Simulation summary

Q: What does r²SCAN give for the (010) face of MoNbTaP₃ in Amm2 (film thickness 9.8 Å)?
A: The mean NN distance is 2.480 angstrom, the distance between the top and bottom atomic planes of the slab is 8.727 angstrom and the shortest nearest-neighbor distance is 2.389 angstrom.